DFT results

| Formula | System | Functional | Average Bader charge of Hf [e] | Average Bader charge of O [e] | Average Bader charge of N [e] |
|---|---|---|---|---|---|
| AFE Pbca HfO2 containing substitutional N (3.12% of anion sites) and compensating O vacancies (1.56% of O sites) | constrained to polar-phase (111) (ε_biaxial = -2%), own most stable orientation, Hf32O61N2 per cell | r2SCAN+rVV10 | 2.71 | -1.36 | -1.73 |